Computed values

Task: estimate the MS0 result for BePbN2 in I-42d, tetragonal.
Answer: electron band mass 0.12 m_0

Q: What does PBEsol give for BAl4P4As in R3m, rhombohedral?
A: The electron band mass is 0.21 m_0.

Q: What does TASK give for Be2Ge2P3As in C2, monoclinic?
A: The electron band mass is 0.34 m_0.

Task: estimate the r²SCAN result for Na2ZnSiSe4 in I-4 (at 4 GPa).
Answer: electron band mass 0.24 m_0

Q: What does PBEsol give for Mg2Zn2S2TeSe in Pm, monoclinic?
A: The electron band mass is 0.17 m_0.

Task: estimate the r²SCAN result for Na4CsH5 in R-3m.
Answer: electron band mass 0.55 m_0

Task: estimate the r²SCAN result for RbGeCl3 in Cmcm, orthorhombic.
Answer: electron band mass 0.69 m_0

Q: What does rSCAN give for CdHg3S4 in P-43m (remark: doubtful: the gap is so narrow that the bands may be inverted)?
A: The electron band mass is 0.04 m_0.